DFT results

Compound & Space group & Case & Functional & Result \\
\hline
InGa2Al3N6 & Cm & -0.5% uniaxial strain along [001] & HSE06@PBE & calculated bandgap energy 3.28 eV \\
Cd$_{2}$HgS$_{2}$Se & P3m1, No. 156 & - & PET-MAD-S 1.6 (machine-learned potential) & lowest optical-branch frequency at the BZ center (negative for an imaginary mode) 19.18 1/cm \\
WAsI & Pm, No. 6 & (001)-plane biaxial strain: -4.5% & rev-vdW-DF2 & average volume per atom 22.0 Å³/atom \\
yttrium scandium nitride Y$_{2}$Sc$_{3}$N$_{5}$ & R$\bar{3}$m, No. 166 & (10$\bar{1}$0)-plane biaxial strain: -1.5% & SevenNet-l3i5 (machine-learned potential) & E$_{strained}$ − E$_{unstrained}$ 6.956 meV/atom; avg. in-plane stress (+ = tension) -5.924 GPa \\
CsBiF4 & R-3m & at 6 GPa & DFT-r2SCAN & relative volume change -9.064 % \\
SiTi & Fm$\bar{3}$m, No. 225 & (001)-plane biaxial strain: -0.5% & DFT-r2SCAN & average volume per atom 16.3 Å³/atom \\
Bi2Te3-type In2Te3 & R-3m & - & r2SCAN+D3(BJ) & electronic DOS in a window of about ±0.2 eV centered on the Fermi energy 0.222 states/eV per atom \\
SbB3N4 & Pm & on the lattice of AlB3N4 & rev-vdW-DF2 & average distance from each atom to its closest neighbor 1.507 Å; average Sb-site bond length (4 nearest neighbors) 2.062 Å \\
HfZrVN3 & P3m1 & on the lattice of HfZrNbN3 & r2SCAN+SOC & electronic DOS in a window of about ±0.4 eV centered on the Fermi energy 0.465 states/eV per atom \\
zirconium selenide ZrSe$_{2}$ & P$\bar{3}$m1, No. 164 & - & PBE+D3(BJ) & average volume per atom 24.3 Å³/atom \\
Cd2SeTe & R3m & +1% biaxial strain in the (0001) plane & revPBE+D3(BJ) & calculated direct band gap 0.357 eV \\
Ta5TiC6 & C2/m & +3% biaxial strain in the (001) plane & DFT-r2SCAN & average volume per atom 11.5 Å³/atom \\